## Ti4Ta3NbC8 (titanium tantalum niobium carbide) (P-1), neutral Ti-site vacancy (site 2 of 2), 32-atom host supercell, chemical potentials taken from the elemental phases
DFT-PBEsol results
formation energy: 7.05 eV

## intermetallic Rh4CuAl3 (Pmmm), neutral Cu on the Al site (14-fold site), 32-atom host supercell, chemical potentials taken from the elemental phases
DFT-HSE06 results
remark: doubtful: it includes the strain energy of another functional's geometry
formation energy: 2.93 eV

## MgCd2S3 (Cm), neutral S vacancy (site 1 of 6), 36-atom cell, from the pure elements
DFT-r2SCAN results
formation energy: 4.06 eV

## intermetallic Fe2Pt3Ni3 (Pmmm), neutral B in an interstitial position, 32-atom host supercell, chemical potentials taken from the elemental phases
optPBE-vdW results
remark: doubtful: it includes the strain energy of another functional's geometry
formation energy: 0.82 eV

## Y4BiTe3 (Cmmm), neutral Bi vacancy, 32-atom cell, from the pure elements
rMS-RPBEl results
remark: doubtful: it includes the strain energy of another functional's geometry
formation energy: 2.66 eV

## ZnAl4O7 (zinc aluminum oxide) (C2/c), neutral Zn on the Al site (site 2 of 2), 48-atom host supercell, chemical potentials taken from the elemental phases
DFT-HSE06 results
formation energy: 6.77 eV

## Y2ScInN4 (C2/m), neutral Y vacancy (site 1 of 2), 32-atom cell, from the pure elements
DFT-HSE06 results
remark: doubtful: it includes the strain energy of another functional's geometry
formation energy: 10.59 eV

## ZrTi4NbN6 (zirconium titanium niobium nitride) (P3m1), neutral Zr on the Ti site (site 1 of 4), 48-atom host supercell, chemical potentials taken from the elemental phases
PET-OMat-S (machine-learned potential) results
remark: doubtful: the cells may differ in a second way, such as a distortion that only some of them made, so their differences needn't come from the stated change
formation energy: 0.04 eV

## Ti3C2As (P6_3/mmc), neutral Ti-site vacancy (6-fold site), 48-atom host supercell, chemical potentials taken from the elemental phases
PET-MAD-S 1.6 (machine-learned potential) results
formation energy: 7.35 eV

## ScGa4AlN6 (scandium gallium aluminum nitride) (P3m1), neutral Sc on the Ga site (site 1 of 4), 36-atom host supercell, chemical potentials taken from the elemental phases
DFT (LDA) results
remark: doubtful: it includes the strain energy of another functional's geometry
formation energy: -2.13 eV

## La2NiAg (P21/m), neutral La interstitial, 32-atom cell, from the pure elements
DFT-PBEsol results
formation energy: 1.28 eV

## intermetallic Zn3Ga3Al (R-3), neutral Zn on the Ga site, 28-atom host supercell, chemical potentials taken from the elemental phases
r2SCAN+SOC results
remark: doubtful: it includes the strain energy of another functional's geometry
formation energy: 0.02 eV

## intermetallic Ti2Co3Al3 (P4mm), neutral Co-site vacancy (next to 2 Al, 6 Co and 4 Ti), 32-atom host supercell, chemical potentials taken from the elemental phases
PET-OMat-S (machine-learned potential) results
formation energy: 1.44 eV

## CaPdO3 (calcium palladium oxide) (Cmcm), neutral Pd on the Ca site, 30-atom host supercell, chemical potentials taken from the elemental phases
WC results
remark: doubtful: it includes the strain energy of another functional's geometry
formation energy: 7.05 eV

## InSb5Se4Te5, neutral Sb-on-Se antisite (site 1 of 4) in a sheet, 30-atom cell, from the pure elements
PET-OMAD-S+D3(BJ) (machine-learned potential) results
formation energy: 0.88 eV

## Sn3Ge2 (tin germanide) (Cm), neutral Sn-site vacancy (site 2 of 6), Ge-rich environment, 30 atoms per supercell
vdW-DF-cx results
remark: doubtful: it includes the strain energy of another functional's geometry
formation energy: 1.45 eV

## intermetallic Fe4PtPd3 (Pmma), neutral Pd-site vacancy (site 3 of 3), 32-atom host supercell, chemical potentials taken from the elemental phases
MACE-MPA-0 (machine-learned potential) results
formation energy: 1.75 eV

## intermetallic Hf6CuGa2 (P-62m), neutral Ga on the Hf site (14-fold site), 27-atom host supercell, chemical potentials taken from the elemental phases
MACE-MPA-0 (machine-learned potential) results
formation energy: -0.28 eV

## intermetallic Ca2InBi5 (I4/mmm), neutral In on the Bi site (next to 8 Bi and 4 Ca), 32-atom host supercell, chemical potentials taken from the elemental phases
PET-OMAD-S (machine-learned potential) results
formation energy: 0.02 eV

## intermetallic Ti4Fe5Al (P4/mmm), neutral Fe-site vacancy (next to 6 Fe and 8 Ti), 40-atom host supercell, chemical potentials taken from the elemental phases
MACE-MPA-0 (machine-learned potential) results
formation energy: 1.91 eV

## AuCu3-type Al3U, neutral H in an interstitial position, U-rich environment, 32 atoms per supercell
MS-PBEl results
remark: doubtful: it includes the strain energy of another functional's geometry
formation energy: -0.05 eV

## intermetallic CaCuZnAl (R3m), neutral Al-site vacancy, 32-atom host supercell, chemical potentials taken from the elemental phases
PET-OMat-S (machine-learned potential) results
formation energy: 1.45 eV

## Ba3NaSbO6 (R-3c), neutral Sb-site vacancy, 44-atom host supercell, chemical potentials taken from the elemental phases
AM05 results
remark: doubtful: it includes the strain energy of another functional's geometry
formation energy: 12.40 eV

## HfZr3Sb2As2 (P3m1), neutral Sb interstitial, 32-atom cell, from the pure elements
DFT-HSE06 results
remark: doubtful: it includes the strain energy of another functional's geometry
formation energy: 4.34 eV